{"formula": "CuHgCdAlTe4", "sg": "No. 82", "xc": "HSE06 with spin-orbit coupling", "theoretical band gap [eV]": 1.14}
{"formula": "LaBiO4", "sg": "Cmc21", "xc": "HSE06", "theoretical band gap [eV]": 2.44}